First-principles data

O5 Ti3 (space group C2/m)
functional: r2SCAN+U
formation energy: -3.19 eV per atom
lab value: formation enthalpy -2458 kJ/mol, or -3.184 eV/atom (monoclinic)

O1 Se3 Te1 (space group P1)
functional: r2SCAN+rVV10
remark: no self-trapped carrier was found
hole self-trapping energy: 0.00 eV

ordered Sc0.25Al0.75N (space group Pm)
functional: r2SCAN+rVV10
magnetic moment: 0.00 μB per atom

Al5 Co1 (space group I4/mcm)
functional: r2SCAN
formation energy: -0.23 eV per atom